RuPt3 (Pm-3m) | PET-OMat-S (machine-learned potential) | mixing enthalpy (reference states: Pt and Ru, both in space group Fm-3m) 41.11 meV atom⁻¹